Computed values

An O atom (bonded to 1 In and 3 Zn; 3.27 Å from the defect) at an O vacancy holding one H (charge -1; as H on metal; the missing O was bonded to 1 In, 1 Ga and 1 Zn; nearest metals In at 1.7 Å, Ga at 1.8 Å, Zn at 2.1 Å, Zn at 2.8 Å and Ga at 3.1 Å) in InGaZnO4 (amorphous, quench rate = 3 K/ps) was studied in r²SCAN (remark: not checked against measurements; a learned potential made the glass; metals trap two of the electrons, and in HSE06 such forms are almost never as stable as charge +1; without the cell's charged background, about 0.2 eV higher per unit of positive charge; with the core hole its sign may differ), where its O 1s binding energy shift in the initial-state approximation, relative to the O mean in the pristine film equals -0.42 eV and its initial-state chemical shift of the O 1s XPS binding energy from the same atom's defect-free value equals -0.22 eV. Within r²SCAN, an O atom (bonded to 1 In and 2 Ga; 3.93 Å from the defect) at an O vacancy holding one H (charge +1; as H on metal; the missing O was bonded to 1 In and 2 Ga; nearest metals Ga at 1.8 Å, Ga at 2.2 Å, In at 2.5 Å, Ga at 2.8 Å and In at 3.6 Å) in amorphous In-Ga oxide (In:Ga = 1:1) (remark: not checked against measurements; a learned potential made the glass; without the cell's charged background, about 0.2 eV higher per unit of positive charge; with the core hole its sign may differ) is found to have an O 1s binding energy shift in the initial-state approximation, relative to the O mean in the pristine film of 0.16 eV and an initial-state chemical shift of the O 1s XPS binding energy from the same atom's defect-free value of 0.07 eV.